Ba3Zn2P4 (C2/m, monoclinic) by MACE-MPA-0 (machine-learned potential) → lowest zone-center optical phonon frequency (negative if imaginary) 57.08 cm-1
HgAu2ZnGa (P3m1, trigonal) by PBEsol → lowest zone-center optical phonon frequency (negative if imaginary) 40.61 cm-1